* In2Ga2S3Se3 [C2], (100) surface, 19.0 Å film: mBEEF (remark: doubtful: it includes the strain energy of another functional's geometry) surface energy 0.23 J/m²
* U<sub>2</sub>RhC<sub>2</sub> [I4/mmm], (001) surface plane, 12.3 Å film: DFT-r2SCAN (remark: doubtful) surface energy 2.06 J/m²
* ScAu<sub>3</sub> [Pmmn], (001) surface plane, 10.0 Å film: DFT-r2SCAN surface energy 1.08 J/m²
* L12 PtNi<sub>3</sub> [Pm-3m], (111) surface plane, 8.3 Å film: DFT-r2SCAN surface energy 1.87 J/m²